formula  symmetry  case  theory  result  experiment
La2RhSe  P63/mmc  -  r²SCAN  ρ 6.82 g/cc; decomposition energy (negative if stable) 194 meV per atom; density of states at the Fermi level 1.08 per eV per atom  -
N4 Ti4 V1  I4/m, No. 87  -  r²SCAN  ρ 5.35 g/cc; decomposition energy (negative if stable) 25 meV per atom; cohesive energy Ec 6.45 eV/atom; density of states at the Fermi level 0.35 per eV per atom  -
Fe17 Mg6 N1 O31 Zn1  P1, No. 1  -  r²SCAN  ρ 4.76 g/cc; decomposition energy (negative if stable) 10 meV per atom  -
In2 Sb1 Te5  C2/m, No. 12  -  r²SCAN+rVV10  ρ 6.42 g/cc; decomposition energy (negative if stable) 29 meV per atom; cohesive energy Ec 2.85 eV/atom; density of states at the Fermi level 0.07 per eV per atom  -
O5 Ti1 Zn3  Pmn2₁, No. 31  -  r²SCAN  ρ 5.42 g/cc; decomposition energy (negative if stable) 31 meV per atom; cohesive energy Ec 4.77 eV/atom  -
ZnSnP2  P-42c  -  r²SCAN  ρ 4.52 g/cc; decomposition energy (negative if stable) -25 meV per atom; cohesive energy Ec 3.15 eV/atom  ZnSnP2 (chalcopyrite, I-42d): density 4.527 g/cm³ (X-ray)
MgAuScSiS4  P1  -  r²SCAN+rVV10  ρ 4.34 g/cc; decomposition energy (negative if stable) 82 meV per atom; density of states at the Fermi level 0.01 per eV per atom  -
CoWBO6  C2  -  r²SCAN+U  ρ 6.21 g/cc; decomposition energy (negative if stable) 78 meV per atom  -
In5 Mg3 Ru2  R-3m, No. 166  -  r²SCAN  ρ 5.97 g/cc; decomposition energy (negative if stable) 35 meV per atom; cohesive energy Ec 3.13 eV/atom; density of states at the Fermi level 0.44 per eV per atom  -
Cu1 Li3 Sr1 Te3  R3m, No. 160  -  r²SCAN+rVV10  ρ 4.63 g/cc; decomposition energy (negative if stable) 41 meV per atom; cohesive energy Ec 3.45 eV/atom  -
Hf1 Sc1 Se5 Y1  P2/c, No. 13  -  r²SCAN+rVV10  ρ 5.56 g/cc; decomposition energy (negative if stable) 12 meV per atom; cohesive energy Ec 5.46 eV/atom  -
F2 O10 Si4 V3  C2/m, No. 12  -  r²SCAN+rVV10  ρ 3.40 g/cc; decomposition energy (negative if stable) 7 meV per atom; cohesive energy Ec 6.29 eV/atom  -
Ca3 P4 Y2  Cmcm, No. 63  -  r²SCAN  ρ 3.06 g/cc; cohesive energy Ec 4.63 eV/atom  -
Ge1 Ru2  Pnma, No. 62  -  r²SCAN  ρ 11.06 g/cc; decomposition energy (negative if stable) 98 meV per atom; cohesive energy Ec 5.57 eV/atom; density of states at the Fermi level 0.79 per eV per atom  -
N6 Ta1 Ti2 V1  P4mm, No. 99  spin polarisation off  r²SCAN  ρ 4.80 g/cc; cohesive energy Ec 6.33 eV/atom  -
Bi1 Cu1 O6 V1  P2₁/m, No. 11  -  r²SCAN+rVV10  ρ 6.09 g/cc; decomposition energy (negative if stable) 210 meV per atom; cohesive energy Ec 4.62 eV/atom; density of states at the Fermi level 0.12 per eV per atom  -
trirutile-type Li₂MoF₆  -  -  r²SCAN+U+rVV10  ρ 3.81 g/cc; decomposition energy (negative if stable) -43 meV per atom  -
Bi2 O5 Zr1  P4₂/n, No. 86  -  r²SCAN+rVV10  ρ 7.85 g/cc; decomposition energy (negative if stable) 46 meV per atom; cohesive energy Ec 5.39 eV/atom  -
C1 N3 Re2  P2₁, No. 4  -  r²SCAN  ρ 12.87 g/cc; cohesive energy Ec 5.78 eV/atom; density of states at the Fermi level 0.439 per eV per atom  -
B4 Mn2 W1  Imm2, No. 44  -  r²SCAN  ρ 9.00 g/cc; decomposition energy (negative if stable) 88 meV per atom; cohesive energy Ec 5.94 eV/atom; density of states at the Fermi level 0.42 per eV per atom  -
Mn1 Ta1  Pm-3m, No. 221  -  r²SCAN  ρ 13.87 g/cc; cohesive energy Ec 5.72 eV/atom; density of states at the Fermi level 0.216 per eV per atom  -
Bi1 Ca2 N3 Sr1  P2₁/m, No. 11  -  r²SCAN  ρ 4.61 g/cc; decomposition energy (negative if stable) 47 meV per atom; cohesive energy Ec 4.05 eV/atom; density of states at the Fermi level 0.09 per eV per atom  -
Se5 Sr2 Y2  C2/m, No. 12  -  r²SCAN  ρ 4.48 g/cc; decomposition energy (negative if stable) 23 meV per atom; cohesive energy Ec 4.99 eV/atom  -
BiCu2InTe4  Pm  -  r²SCAN+rVV10  ρ 6.75 g/cc; decomposition energy (negative if stable) 44 meV per atom; cohesive energy Ec 3.15 eV/atom  -
Cu1 N4 Sc2 Ta1  P6₃/mmc, No. 194  -  r²SCAN  ρ 6.04 g/cc; decomposition energy (negative if stable) 297 meV per atom; cohesive energy Ec 6.10 eV/atom  -
Be18 Ni2 Sc1 Si4 Ti1  I4/mcm, No. 140  -  r²SCAN  ρ 3.20 g/cc; decomposition energy (negative if stable) 70 meV per atom; cohesive energy Ec 4.24 eV/atom; density of states at the Fermi level 0.23 per eV per atom  -
C2 Pt1 S2 Sr5  Cmcm, No. 63  -  r²SCAN  ρ 4.37 g/cc; decomposition energy (negative if stable) 70 meV per atom; cohesive energy Ec 4.76 eV/atom; density of states at the Fermi level 0.24 per eV per atom  -
ZrNbMoS5  P1  -  r²SCAN+rVV10  ρ 4.88 g/cc; decomposition energy (negative if stable) 35 meV per atom; cohesive energy Ec 5.63 eV/atom; density of states at the Fermi level 0.06 per eV per atom  -
In1 O3 V1  Cc, No. 9  -  r²SCAN+U  ρ 6.26 g/cc; decomposition energy (negative if stable) 49 meV per atom  -
LiI  P63/mmc  -  r²SCAN  ρ 4.10 g/cc; decomposition energy (negative if stable) 25 meV per atom; cohesive energy Ec 2.78 eV/atom  LiI (Fm-3m): cohesive energy 128 kcal/mol; LiI (cubic, Fm-3m): density 4.08 g/cm³
Co1 Ni2  Pnma, No. 62  -  r²SCAN  ρ 9.22 g/cc; cohesive energy Ec 4.66 eV/atom; density of states at the Fermi level 1.05 per eV per atom  -
CoNi3Be4  Im-3m  -  r²SCAN  ρ 6.55 g/cc; decomposition energy (negative if stable) -7 meV per atom; cohesive energy Ec 4.67 eV/atom; density of states at the Fermi level 0.14 per eV per atom  -